First-principles data

When AlInO3 in R3c (under uniaxial strain of +2% in the [1-100] direction, other dimensions fixed) is calculated with SCAN, the computed minimum direct band gap is 2.925 eV.
We ran r2SCAN+rVV10 on TiSnS4 in P-6m2 and found that its computed minimum direct band gap is 0.664 eV.